Calculations on Tb2ZnS4 (space group Pnma) with r2SCAN meta-GGA yield a shear modulus of 29 GPa and a Young's modulus of 77 GPa. Calculations on langasite-type strontium gallium germanate with DFT (PBEsol) yield a mean atomic volume of 12.9 Å^3/atom. Calculations on WMnIr6 (space group P-6m2) with r2SCAN meta-GGA yield a volumetric mass density of 20.31 g/cm3, a decomposition energy (negative if stable) of 0 meV per atom, an atomization energy per atom of 7.05 eV/atom and a density of states at the Fermi level of 0.53 per eV per atom. With HSE06 hybrid DFT, we obtain for ordered CaGa1.75Al0.25O4 (space group P21) a calculated min. direct gap of 5.02 eV and a calculated band gap with SOC of 5.01 eV. With r²SCAN+rVV10, we obtain for LiMoO2(AsO4) (space group Pna21) a heat of formation of -1.90 eV/atom. With r²SCAN+rVV10, we obtain for CuSbS3 (space group R-3) a volumetric mass density of 4.52 g/cm3, a decomposition energy (negative if stable) of 38 meV per atom and an atomization energy per atom of 3.48 eV/atom. With r²SCAN+rVV10, we obtain for Hg2Mo3I7Br (space group P-1) a mean atomic volume of 32.9 Å^3/atom. Calculations on In4Ga8O15(AsO4)2 (space group P321) with G0W0@r²SCAN yield a calculated Eg (G0W0) of 3.49 eV. Calculations on ordered Cs0.5Li0.5Pt2Al4 (space group R-3m) with r2SCAN meta-GGA yield a volumetric mass density of 7.00 g/cm3, an atomization energy per atom of 4.67 eV/atom and a density of states at the Fermi level of 0.364 per eV per atom. With the study of a defect (r²SCAN+rVV10, against HSE06's band edges), we obtain for H_i in MgBeTe2 (space group I-42d) a defect formation energy for a midgap Fermi level, minimized over the allowed atomic chemical potentials of 1.53 eV. Calculations on Sr5Rh6Ga6 (space group Im-3m) with r2SCAN meta-GGA yield a bulk modulus B0 of 73 GPa. With an optimally tuned hybrid with spin-orbit coupling, we obtain for cristobalite-type boron arsenate a calculated electronic band gap of 8.62 eV. Calculations on Ir3Si (101) (space group I4/mcm) with r2SCAN meta-GGA (remark: on (101), next to Ir) yield a dissociation barrier of adsorbed H2O (r2SCAN) of 0.80 eV, a kinetic barrier to dissociative adsorption of H2O gas with the r2SCAN meta-GGA of 0.16 eV, an E_ads(dissociated H2O, adjacent fragments, r2SCAN) of -0.51 eV and an energy of the H2O dissociation transition state with the r2SCAN functional of 0.16 eV. With r²SCAN+rVV10, we obtain for CdGeN2 (cadmium germanium nitride) (space group I-42d) a volumetric mass density of 6.81 g/cm3, a decomposition energy (negative if stable) of 9 meV per atom and an atomization energy per atom of 3.88 eV/atom. With r2SCAN meta-GGA, we obtain for TaWB2 (space group P21/m) a total magnetic moment per atom of 0.00 μB/atom. Calculations on ordered Mg0.25Cd0.75Te (space group P-43m) with r²SCAN+rVV10 yield a bulk modulus B0 of 42 GPa. With r2SCAN meta-GGA, we obtain for NaSrPd6Si (space group F-43m) a volumetric mass density of 8.15 g/cm3, a decomposition energy (negative if stable) of 42 meV per atom, an atomization energy per atom of 4.09 eV/atom and a density of states at the Fermi level of 0.22 per eV per atom. With r²SCAN+U, we obtain for NiThO3 (space group Pnma) a shear modulus of 74 GPa and a Young's modulus of 195 GPa. Calculations on Tc_Mo in Y2Mo3O12 (yttrium molybdate) (space group C2/c) with the study of a defect in HSE06 (with r²SCAN's lattice and size correction) yield a dopant donor level below the CBM (HSE06) of 2.05 eV, a defect acceptor ionization energy EA − EV calculated with HSE06 of 3.69 eV and a deepest defect level from the nearest band edge (HSE06) of 2.05 eV. With r²SCAN+rVV10, we obtain for Li5Ni8Cu3Bi8 (space group R-3m) a total magnetic moment per atom of 0.00 μB/atom. As measured, In2O3 (Ia-3) has a cohesive energy of 4.46 eV per atom (heats of formation). With diffusion Monte Carlo on cohesion (with LDA's fixed nodes), we obtain for corundum-type indium oxide a DMC atomization energy per atom of 4.57 eV/atom. Calculations on AlCr4Te4 (space group I4/m) with r2SCAN meta-GGA yield a largest atomic magnetic moment of 3.64 Bohr magnetons, a magnetic polarization J of 0.00 T, a magnitude of the spin polarization at the Fermi level of 0.00 % and a FM stabilisation energy against the most favourable competing order of -19 meV per magnetic atom. With r2SCAN meta-GGA, we obtain for Ca2Y7Pd6 (space group R3) a shear modulus of 14 GPa and a Young's modulus of 40 GPa. With r2SCAN meta-GGA, we obtain for La3Mo2N6 (103) (space group I4/mmm) a WF of 2.47 eV.